First-principles data

Q: What does r2SCAN+rVV10 give for trigonal PbSn2Se3 (P-3m1)?
A: The enthalpy of formation is -0.51 eV/atom.